{"compound": "interstitial oxygen in low-density amorphous InGaZnO4 (4.75 g/cm³)", "system": "charge -1, with O bonded to Ga at 2.06 Å, In at 2.14 Å, In at 2.34 Å, In at 2.55 Å", "method": "r2SCAN meta-GGA", "remark": "a learned potential made the glass; a lower form of another sort isn't counted", "Bader partial charge on that oxygen [e]": -1.09}
{"compound": "oxygen interstitial defect in amorphous In-Ga-Zn oxide of metal composition In:Ga:Zn = 3:2:1", "system": "charge -1, with O bonded to Ga at 1.83 Å, Zn at 1.95 Å, In at 2.21 Å", "method": "r2SCAN meta-GGA", "remark": "a learned potential made the glass", "Bader partial charge on that oxygen [e]": -1.28}